Crystal	Space group	Case	Method	Remark	Result
mercury zinc telluride HgZn2Te3	I-4m2	(100) slab, 6.6 Å film	HSE12	doubtful: it includes the strain energy of another functional's geometry	E_surf 0.3 J m⁻²
Li2O (lithium oxide)	P42/mnm	(001) slab, 4.6 Å film	r²SCAN	-	E_surf 1.3 J m⁻²
cesium fluoride CsF2	I4/mmm	neutral O_{i} defect, 30-atom cell	r²SCAN+D4	-	theoretical maximum bandgap in the neighbourhood of the Fermi energy 1.555 eV; theoretical energy gap between occupied and unoccupied states 1.555 eV
PtPdV6SiGe3	Pm	-	GGA-PBEsol	-	formation energy from the elements -0.4 eV per atom
Ir3Ni	P-6m2	-	BLYP	-	density of states within about 0.2 eV of the Fermi energy 1.400 states/eV per atom; mean magnitude of the group velocity on the Fermi surface 3.418 10⁵ m/s
Mg2Cd4SeTe5	P3m1	neutral Cd_{Te} defect (site 2 of 5), 48-atom cell	LDA	-	theoretical maximum bandgap in the neighbourhood of the Fermi energy 0.476 eV
Mg-Pt-Au compound Mg6Pt5Au	P2/m	neutral Au_{Mg} defect (next to 2 Au, 4 Mg and 6 Pt), 24-atom cell	r²SCAN	-	density of states within about 0.4 eV of the Fermi energy 0.224 states/eV per atom
Ti6Sn2O	Fm-3m	(111) surface, 4.8 Å film	LDA	-	density of states within about 0.2 eV of the Fermi energy 1.408 states/eV per atom
Y2CuGeBi	P63/mmc	neutral Bi_{Cu} defect, 30-atom cell	GGA-PBEsol	-	density of states within about 0.4 eV of the Fermi energy 0.322 states/eV per atom
strontium tantalum niobium oxide Sr2TaNbO6	P4/mmm	neutral Vac_{O} defect (next to 1 Nb and 1 Ta), 30-atom cell, from the pure elements	HSE	doubtful: it includes the strain energy of another functional's geometry	defect formation energy 6.2 eV
Cd7HgS7Se	Cm	neutral Cd interstitial, 32-atom cell, from the pure elements	r²SCAN	-	defect formation energy 0.9 eV
palladium nickel nitride Pd2Ni6N	Fm-3m	-	GGA-PBEsol	-	ν (Hill average) 0.367; longitudinal sound velocity vl (polycrystalline) 5.624 km/s; S-wave velocity of the polycrystalline material 2.576 km/s; Debye temperature derived from elastic moduli 390.5 K
GaAl6P3As4	Imm2	neutral Vac_{Al} defect (site 1 of 6), 28-atom cell, from the pure elements	MS1	doubtful: it includes the strain energy of another functional's geometry	defect formation energy 4.5 eV
Sc-Hf-Al compound ScHf2Al9	P4/mmm	neutral B_{i} defect, 24-atom cell	GGA-PBEsol	-	density of states within about 0.4 eV of the Fermi energy 0.379 states/eV per atom
Ti-Ni-Al compound Ti2Ni2Al	P4/mbm	(100) slab, 10.1 Å film	HSE12s	-	theoretical bandgap energy 0.0 eV
NbO-type molybdenum mononitride	-	F_{N} defect, 1 in 12	HISS	-	density of states within about 0.4 eV of the Fermi energy 0.277 states/eV per atom
antiperovskite Ca3SnO	Pm-3m	Bi_{Sn} defect, 1 in 8	r²SCAN	doubtful	substitution energy -0.1 eV
MnP-type platinum silicide	-	-	LDA	-	density of states within about 0.4 eV of the Fermi energy 0.231 states/eV per atom
ZrCuSi2	P4/nmm	(100) surface, 5.5 Å film	rev-vdW-DF2	-	work function Φ 4.4 eV
cesium mercury bismuth fluoride CsHgBiF6	P312	(11-20) slab, 6.2 Å film	HSE	-	ionization potential 8.2 eV
Ti-Al-Sn compound Ti6AlSn	P-3m1	-	HSE	-	formation energy from the elements -0.3 eV per atom
WMoRh2Co4	Amm2	neutral Rh-on-W antisite, 32-atom cell, from the pure elements	r²SCAN	-	defect formation energy 0.6 eV
cesium rubidium palladium selenide CsRbPdSe2	Imm2	-	HSE	-	theoretical maximum bandgap in the neighbourhood of the Fermi energy 1.808 eV; theoretical energy gap between occupied and unoccupied states 1.808 eV
strontium manganese fluoride SrMnF6	R-3m	(11-20) slab, 10.7 Å film	r²SCAN	-	E_surf 0.3 J m⁻²
HfNbTi3C5	I4mm	(110) surface, 8.8 Å film	GGA-PBEsol	-	theoretical bandgap energy 0.0 eV
Pd-Au-In compound PdAu3In2	C2/m	(100) slab, 11.9 Å film	LDA	-	work function Φ 4.5 eV
Zr3PdNiCuAl3	P-6	neutral Zr_{i} defect, 27-atom cell, from the pure elements	BEEF-vdW	doubtful: it includes the strain energy of another functional's geometry	defect formation energy 5.2 eV
MgTl2SiTe4	I-42m	-	HSE	-	effective mass of electrons 0.40 m₀
barium scandium tantalum oxide Ba3ScTa2O9	P-3m1	neutral Ba_{Ta} defect, 30-atom cell	WC	-	density of states within about 0.4 eV of the Fermi energy 0.252 states/eV per atom
Al3PAs2	Imm2	(010) surface, 6.0 Å film	LDA	doubtful: it includes the strain energy of another functional's geometry	E_surf 1.0 J m⁻²
Ta2WMoC4	P3m1	(11-20) surface, 7.4 Å film	optB88-vdW	-	work function Φ 4.5 eV
Ag-Zn-Ga compound AgZn7Ga4	P-3m1	neutral Vac_{Zn} defect (site 1 of 4), 48-atom cell	r²SCAN	-	average outward displacement of the defect's nearest neighbors -0.068 Å; maximum change in position of a host atom 0.180 Å